Calculated properties

Formula  Space group  System  experimental value  Functional  Formation energy per atom [eV per atom]
BaWS₄  P2₁/c, #14  -  -  DFT (r2SCAN)  -1.27
La₂Rh₃Al  R3̄m, #166  -  -  DFT (r2SCAN)  -0.89
Li₂Sc₂ThZr₄N₈  P3̄m1, #164  -  -  DFT (r2SCAN)  -1.75
LiTiTa₃N₅  C2/m, #12  -  -  DFT (r2SCAN)  -1.44
Cs₂In₂As  I4/mmm, #139  -  -  r2SCAN+rVV10  -0.30
Rh₃Pt₃Sn₂Bi₄  P3̄m1, #164  -  -  r2SCAN+rVV10  -0.32
Ta₄Co₅Sb₅  I4̄, #82  -  -  DFT (r2SCAN)  -0.31
AlNb₄N₅  P6₃/mmc, #194  -  -  DFT (r2SCAN)  -1.36
ordered In₀.₅Al₀.₅Cl₂  I4₁/a, #88  -  -  DFT (r2SCAN)  -1.56
CsBa₃Si₄  Pmmn, #59  -  -  r2SCAN+rVV10  -0.41
CaLaAlSiN₄  I4̄, #82  -  -  hybrid DFT (HSE06)  -1.28
ZrGe₂  Cmcm, #63  -  -  DFT (r2SCAN)  -0.63
CaHgO₂  R3̄m, #166  -  -  DFT (r2SCAN)  -1.93
EuAl₄  I4/mmm, #139  -  -  DFT (r2SCAN)  -0.32
CsPd₄Ge₂Si  P4/mmm, #123  -  -  DFT (r2SCAN)  -0.42
K₇Ga₉S₁₆  P1, #1  -  -  r2SCAN+rVV10  -1.16
2H-NbS₂  -  no spin  NbS2 (phase not stated): formation enthalpy = -356 kJ/mol (298.15 K)  r2SCAN+rVV10  -1.21
Ga38As33  P31m  -  -  r2SCAN+rVV10  -0.34
La₂NS  R3̄m, #166  -  -  DFT (r2SCAN)  -1.99
Mg₅OsTe₃₆O₇₈  P3, #143  -  -  DFT (r2SCAN)  -1.21
Cd₅Be₂O₇  Cc, #9  -  -  DFT (r2SCAN)  -1.64
BaAg₂O₂  I4₁/amd, #141  -  -  r2SCAN+rVV10  -1.30
W₇S₂₂  P1, #1  -  -  r2SCAN+rVV10  -0.64
BaCuSF  P4/nmm, #129  -  -  hybrid DFT (HSE06)  -2.24
Cu₂Mg₁₀Zn₁₃Te₂₄  Pm, #6  -  -  DFT (r2SCAN)  -0.71
InWO₃  Fd3̄m, #227  -  -  DFT (r2SCAN)  -1.78
ZrS₂  Pnnm, #58  -  ZrS2 (α, P-3m1): formation enthalpy = -577.39 kJ/mol (298 K)  HSEsol  -1.64
Mg₅PdCd₄Si₁₀P₂₀  I4̄, #82  -  -  DFT (r2SCAN)  -0.39
ordered InAs₀.₂₅P₀.₇₅  P6₃mc, #186  -  -  r2SCAN+rVV10  -0.35
hexagonal Y₂O₂S  P3̄m1, #164  -  -  r2SCAN+rVV10  -3.57
NaLuF₄  P3, #143  -  -  DFT (r2SCAN)  -3.95
Mg5Ti2Nb2C3O6  P-3m1  -  -  DFT (r2SCAN)  -2.21